{"compound": "CuInP2S6 monolayer (CuInP2S6-type)", "system": "biaxially strained by -4%, optimized starting from a polar structure, up-polarized", "method": "r2SCAN", "remark": "the same calculation in r2SCAN+rVV10 missed its lab check", "height of the mobile cation above the layer's middle [Å]": 1.384}